Computed values

Q: What does PBEsol give for Sn6Re6Sc [P6/mmm]?
A: The near-Fermi-level density of states (DOS, window half-width ≈ 0.4 eV) is 0.881 states/eV per atom.

Task: estimate the PBE result for NbTaSb2O10 [Pm] (remark: doubtful).
Answer: near-Fermi-level density of states (DOS, window half-width ≈ 0.4 eV) 0.051 states/eV per atom

Q: What does LDA give for Al3Mo4Sc2C3 [Cmcm] ((001) in-plane biaxial strain of +0.8%)?
A: The near-Fermi-level density of states (DOS, window half-width ≈ 0.4 eV) is 0.579 states/eV per atom.

Q: What does PBE give for Cu4AgAs3S4 [Pm] ((001) in-plane biaxial strain of -0.75%)?
A: The near-Fermi-level density of states (DOS, window half-width ≈ 0.4 eV) is 0.324 states/eV per atom, the E(ε) − E(0) is 0.644 meV atom⁻¹ and the mean in-plane stress σ_∥ (positive = tensile) is -0.660 GPa.

Task: estimate the PBE result for Hf4Co4Si7 [I4/mmm] ((001) in-plane biaxial strain of +2%).
Answer: near-Fermi-level density of states (DOS, window half-width ≈ 0.4 eV) 0.471 states/eV per atom, E(ε) − E(0) 14.07 meV atom⁻¹ and mean in-plane stress σ_∥ (positive = tensile) 7.989 GPa

Q: What does PBE give for W2Nb2S5TeSe2 [Pm] (strained +2.25% in shear between [010] and [100])?
A: The near-Fermi-level density of states (DOS, window half-width ≈ 0.4 eV) is 0.338 states/eV per atom.

Q: What does PBEsol give for InCuAg [Cm] ((001) in-plane biaxial strain of +3%)?
A: The near-Fermi-level density of states (DOS, window half-width ≈ 0.4 eV) is 0.249 states/eV per atom and the mean in-plane stress σ_∥ (positive = tensile) is 1.324 GPa.

Q: What does r2SCAN give for VTaSi4 [P2] ((001) in-plane biaxial strain of +2%)?
A: The near-Fermi-level density of states (DOS, window half-width ≈ 0.4 eV) is 0.376 states/eV per atom.

Q: What does r2SCAN give for WMoN2 [P3m1] (+1.5% biaxial strain in the (0001) plane)?
A: The near-Fermi-level density of states (DOS, window half-width ≈ 0.4 eV) is 0.378 states/eV per atom.

Task: estimate the rSCAN result for Zr4Hf2CB5 [P3m1] (uniaxial strain ∥ [0001]: -3%).
Answer: near-Fermi-level density of states (DOS, window half-width ≈ 0.4 eV) 0.473 states/eV per atom

Task: estimate the revPBE result for Ta2NbC3 [P-3m1].
Answer: near-Fermi-level density of states (DOS, window half-width ≈ 0.4 eV) 0.335 states/eV per atom

Task: estimate the PBEsol result for Cu3Ba2YO7 [Pmmm] (uniaxial strain ∥ [100]: +3%).
Answer: near-Fermi-level density of states (DOS, window half-width ≈ 0.4 eV) 0.394 states/eV per atom and uniaxial stress (tension positive) 4.118 GPa